First-principles data

Compound	Space group	Functional	Remark	Result
C3H9Cl3MnN2O2	Pca21	r²SCAN+U+rVV10	-	average manganese spin moment with its induced spin polarisation included 5 μ_B
Ac2BiIrO8	P-1	r²SCAN	-	average iridium spin moment with its induced spin polarisation included 2 μ_B
ZrFe2Si2	I4/mmm	r²SCAN	With all its spins parallel, the crystal lies 14 meV per spin above this order in r2SCAN, which is far less than in the model. So its spins don't follow the model, and none of these values can be relied on	average iron spin moment with its induced spin polarisation included 2.5 μ_B
EuHg3	P63/mmc	r²SCAN+U	-	average europium spin moment with its induced spin polarisation included 7.34 μ_B